First-principles data

At the PBEsol level, Be$_2$CdZnSe$_2$S$_2$ [No. 5] shows a bulk modulus K of 74 GPa. According to SevenNet-0 (machine-learned potential), PbScO$_2$F [No. 11] has a bulk modulus K of 31 GPa.